Simulation summary

Formula	Symmetry	Case	Theory	Remark	Result
amorphous Ga-Zn-O with Ga:Zn = 1:5	-	O atom (of a hydroxyl; neighbours Zn at 1.94 Å (which has 4 O), Zn at 2.05 Å (4 O), Zn at 2.07 Å (4 O); H at 1.003 Å; 1.0 Å from the defect) at interstitial H (charge +1; as a hydroxyl; nearest metals Zn at 2.4 Å, Zn at 2.4 Å, Zn at 2.6 Å, Zn at 2.8 Å and Zn at 2.8 Å)	LAK with a full core hole on r2SCAN geometries	such values missed their lab check; a learned potential made the glass; includes a lasting rearrangement of the glass	shift of the onset of the O K-edge absorption (relative to the same atom without the defect) 1.92 eV; shift of the centroid of the O K-edge absorption (relative to the same atom without the defect) 0.96 eV
diffusion of subsurface H toward the Sc-terminated ScSi(010) surface	-	c < a < b, 10.3 H nm⁻² adsorbed layer with 6 atoms per cell, most weakly bound atom from its lowest-energy site at depth 2.15 to 4.3 Å to its lowest-energy site at depth 0 to 2.15 Å, other atoms of the layer left on the surface	RPBE on rescaled rev-vdW-DF2 geometries	not checked against measurements	overall barrier (without zero-point energy) 0.82 eV
PdBr(H2O)3⁺ (aq)	-	square-planar geometry, singlet state	ωB97M-V/SMD//B3LYP-D4 with no outer waters	-	HOMO energy -9.799 eV; LUMO energy (may be a diffuse state) -1.180 eV; continuum solvation energy -335.2 kJ/mol; dipole moment (about the center of mass) 10.56 D
amorphous In-Ga-O with In:Ga = 1:2	-	In atom (neighbours O at 2.01, 2.13, 2.14, 2.18 and 2.53 Å; nearest metal Ga at 3.06 Å; 3.88 Å from the defect) at an O vacancy (charge +2; the missing O was bonded to 2 In and 2 Ga; nearest metals In at 2.0 Å, Ga at 2.3 Å, Ga at 2.4 Å, In at 2.5 Å and In at 3.5 Å)	HSE06 ΔSCF on r2SCAN geometries	not checked against measurements; a learned potential made the glass; without the cell's charged background, about 0.2 eV higher per unit of positive charge	core-level In 3d binding-energy shift (relative to its element's mean in the defect-free film) 0.21 eV
O_i defect in amorphous In-Ga-Zn oxide, cation ratio In:Ga:Zn = 2:1:3	-	at a site where it rests at charge 0 as a peroxide ion, with O bonded to Zn at 2.01 Å, Ga at 2.13 Å, Zn at 2.39 Å, and O bonded to Zn at 1.98 Å, Zn at 2.09 Å, In at 2.50 Å, Fermi level at the conduction band minimum, against ½O2	HSE06 (relaxed in HSE06)	a learned potential made the glass; not checked against measurements, and a related check on crystals missed; one site in one model; includes a lasting rearrangement of the glass	formation energy (charge -2) -0.25 eV
cubic O3Y2	-	Sb substitutional on Y, lowest-energy configuration for each charge state	DFT (r2SCAN)	not checked against measurements	relaxation volume (charge 0) 2.2 Å³; slope of the formation energy with tensile biaxial strain in the (001) plane (charge 0) -21 meV/%; slope of the formation energy with tensile strain under uniaxial stress along [110] (charge 0, minimum over orientations) -9 meV/%; slope of the formation energy with tensile strain under uniaxial stress along [110] (charge 0, maximum over orientations) -7 meV/%
a-InGaZnO (In:Ga:Zn = 1:1:4)	-	nearest metal to an H on metal at an O vacancy holding one H (charge -1; with two electrons trapped on metals)	HSE06 on r2SCAN geometries	such values missed their lab check; a learned potential made the glass; most sites may ionize in a larger cell; some sites include a lasting rearrangement of the glass; most sites are probably less stable than at charge +1	size of the quadrupole coupling C_Q of ⁷¹Ga (mean over 5 sites where that is Ga) 14.5 MHz; size of the quadrupole coupling C_Q of ⁷¹Ga (lowest of 5 sites where that is Ga) 7.5 MHz; size of the quadrupole coupling C_Q of ⁷¹Ga (highest of 5 sites where that is Ga) 24.7 MHz; scatter (1σ) of the size of the quadrupole coupling C_Q of ⁷¹Ga (over 5 sites where that is Ga) 6.2 MHz
reaction Rh(CH2CHCHCH2)(Cp)* → Rh(CH2CHCHCH2)* + (Cp)* on Rh(111) precovered with 12.7 H per nm²	-	A = 1.57 nm²	rev-vdW-DF2	this method missed its lab check on clean surfaces' barriers; an adsorbate's ring lies on the surface, and has nearly left its metal; an adsorbed state may be short-lived; the top lies below the separated reactants or products	activation barrier from the adsorbed reactant -0.01 eV
GeCl4 adsorbed at the bare (-111) face of monoclinic ZrO2	-	molecularly adsorbed at 0.75 per nm²	HSE06-D3//r2SCAN+rVV10	not checked against measurements; at best metastable, as a reacted form is lower in r2SCAN+rVV10	adsorption energy (negative if bound) -2.01 eV
bare (001) surface of C54-TiSi2	-	C atom (bonded to 3 H and N; C-N 1.47 Å; one of 4 alike) of intact adsorbed Sn(NMe2)4, coverage 0.64 × 10¹⁴ cm⁻²	r2SCAN ΔSCF on r2SCAN+rVV10 geometries	its lab check passed, but had no case like this; the thin slab distorts; the surface is metastable, as it has a lower form; partly dissociated, with a bond stretched by over 18%; at best metastable, as a reacted form is lower	core-level C 1s binding energy (from the Fermi level, calibrated to one measured line) 285.44 eV
unpassivated Si(100) with a p(2×2) buckled-dimer reconstruction	-	reaction AlMe2Cl → AlMeCl* + Me* (dissociative adsorption), simulation cell of area 1.18 nm²	r2SCAN+rVV10	-	zero-point correction to the adsorption energy before reaction 0.03 eV; zero-point correction to the reaction energy (from the separated reactants to the product) 0.07 eV
Si4O5N2 on (001)-oriented Si	-	O vacancy (charge 0; 4.2 Å into the amorphous Si4O5N2 from the interface; nearest its centre are Si at 1.3 Å, Si at 1.4 Å and O at 2.3 Å) in a stack	PBEsol on HSE06 geometries	atoms' shifts narrowly missed their lab check; one small model of the interface	initial-state Si 2p binding-energy shift caused by the defect (one atom 1.3 Å from the defect's centre) 0.02 eV; initial-state Si 2p binding-energy shift caused by the defect (one atom 1.4 Å from the defect's centre) 0.07 eV; initial-state O 1s binding-energy shift caused by the defect (one atom 2.3 Å from the defect's centre) 0.07 eV; initial-state O 1s binding-energy shift caused by the defect (one atom 2.4 Å from the defect's centre) 0.12 eV; initial-state O 1s binding-energy shift caused by the defect (one atom 2.5 Å from the defect's centre) 0.02 eV; initial-state O 1s binding-energy shift caused by the defect (one atom 2.6 Å from the defect's centre) 0.02 eV
α-phase Al2O3(0001) surface after hydroxylation, with an areal density of bridging OH of 15.3 nm⁻²	-	reaction O-H* + O-SiH(NMe2)2* → (O)2SiH(NMe2)* + HNMe2 (later ligand exchange; following O-H* + SiH(NMe2)3 → O-SiH(NMe2)2* + HNMe2; the grafted Si is bonded to one O of the surface), surface supercell of 1.37 nm²	RPBE//r2SCAN+rVV10	r2SCAN+rVV10 missed its lab check on barriers; a higher saddle may lie on the way; a lower path may exist	activation barrier 0.97 eV
reaction MoCp2Cl2* → Mo(cyclo[CCHCHCHCH])CpCl2* + H* on Mo(110) precovered with 6.8 Cl per nm²	-	A = 1.75 nm²	harmonic transition-state theory on rev-vdW-DF2	this method missed its lab check on clean surfaces' barriers; any barrier to entering the layer is left out; may be too fast, as any rise to the separated fragments isn't counted	log10 of the reaction probability per collision from the gas (300 °C, if the layer doesn't block it) 0.0
bare Cu(100) substrate	-	ordered monolayer of the carboxylic acid C7H5F9O2 (R-COOH → RCOO* + ½ H2, R = 1H,1H,2H,2H-perfluorohexyl), areal density 2.63 nm⁻², 1-molecule supercell	rev-vdW-DF2	this kind of calculation missed its lab check	monolayer thickness (from the uncoated surface's top atom to the molecules', not counting H) 8.2 Å
TaN	P-62m	Al on N's site, rich limits set by the pure elements or spontaneous vacancies, ignoring other compounds	optB86b-vdW on r2SCAN geometries	not checked against measurements; may not be converged with the cell's size	solution energy (Ta-rich, Al from bulk Al) 6.15 eV; solution energy (N-rich, Al from bulk Al) 8.83 eV